First-principles data

- Ni2V4O9 (space group P-3c1): r2SCAN density 5.32 g cm⁻³, decomposition energy ΔE_d (compound minus competing phases) 20 meV atom⁻¹, cohesive energy E_c 5.84 eV per atom